Simulation summary

The reaction Mg (adatom) + Ga (top layer) → Mg (top layer) + Ga (adatom) (an adatom's exchange into the top layer) on clean GaAs (110) (1.35 nm² supercell) was studied in r2SCAN+rVV10 (remark: not checked against measurements), where its reaction energy, E(products) − E(reactants) equals 0.24 eV and its best-site reaction energy to the product, among the sites sampled equals -0.40 eV.